Ga4Pt6CaSr (P6/mmm) was studied in GGA-PBEsol, where its elastic constant C44 equals 64.40 GPa, its highest zone-centre vibration of the computed cell equals 274.1 cm⁻¹, its energy of mixing from SrPt3Ga2 and CaPt3Ga2 in the P6/mmm structure equals 0.913 meV/atom, its Poisson's ratio (Hill average) equals 0.290, its longitudinal speed of sound in a polycrystal equals 4.469 km/s and its transverse speed of sound in a polycrystal equals 2.430 km/s.